Calculated properties

At the sX-LDA level, Y2O2S [P63/mmc] shows a calculated minimum direct band gap of 3.625 eV.
According to DFT (PBEsol), Cs2TiF4Cl2 [C2/m, No. 12] (ε_biax = -0.8% in the (001) plane) has a calculated minimum direct band gap of 3.451 eV.
At the DFT (PBEsol) level, Al2TeSe4 [I4/m, No. 87] (ε_biax = -1% in the (001) plane) shows a calculated minimum direct band gap of 1.775 eV.
At the GW (G0W0 from HSE06) level, SrLa2S2F4 [I4/mmm, No. 139] shows a calculated minimum direct band gap of 3.720 eV.